DFT-r2SCAN run on Nd-Cr-Al compound NdCr4Al8 [I4/mmm, no. 139] finished: tensile strain at the peak stress = 28 %, ideal tensile strength along c = 14.9 GPa